Calculated properties

| Crystal | Space group | System | Functional | EA [eV] |
|---|---|---|---|---|
| Hg$_{2}$CdS$_{3}$(1 0 0) | Imm2, orthorhombic | 10.4 Å thick | WC | 4.6 |
| Rb$_{2}$PoBr$_{6}$(1 1 1) | Fm$\bar{3}$m, cubic | 12.5 Å thick | r2SCAN | 3.8 |
| HgCd$_{2}$Se$_{2}$Te(11$\bar{2}$0) | P3m1, trigonal | 6.6 Å thick | r2SCAN | 4.0 |
| CdMgTe$_{2}$(11$\bar{2}$0) | R3m, rhombohedral | 11.4 Å thick | PBEsol | 3.7 |
| HgScRbBr$_{6}$(11$\bar{2}$0) | P312, trigonal | 3.5 Å thick | r²SCAN+D3(BJ) | 3.6 |
| SrGe2I6 | - | sheet | HSE06 | 3.4 |
| Rb2LiVS4 | Fddd | (010) surface, 13.0 Å film | LDA | 3.8 |
| PbS2 | - | (010) film, about 10 Å thick | PBEsol | 3.6 |
| PdPtSe$_{4}$ | C2/m, monoclinic | two-dimensional (2D) nanosheet, 1L | OFR2 | 4.8 |
| GaSBr | Pmn2$_{1}$, orthorhombic | two-dimensional (2D) nanosheet, 1L | PBEsol+D3(BJ) | 4.3 |
| Pb4S3Se | P21/m | (100) surface, 7.9 Å film | N12-SX | 2.9 |
| ScKSe$_{2}$ | - | (11$\bar{2}$0) thin film, roughly 14 angstroms thick, using the ordered phase's crystallographic axes, outermost potassium atoms replaced by silver | r2SCAN | 4.0 |
| SnCdS$_{2}$(11$\bar{2}$0) | P6$_{3}$mc, hexagonal | 6.0 Å thick | r2SCAN | 3.3 |
| RbKSe5 | Cm | (010) surface, 21.0 Å film | r²SCAN+D3(BJ) | 3.5 |
| WMnGa$_{2}$O$_{8}$(1 0 0) | Cmmm, orthorhombic | 9.5 Å thick | HSE06 | 6.8 |
| Zn$_{3}$Mg$_{2}$STe$_{4}$(11$\bar{2}$0) | R3m, rhombohedral | 8.6 Å thick | HSE06 | 3.0 |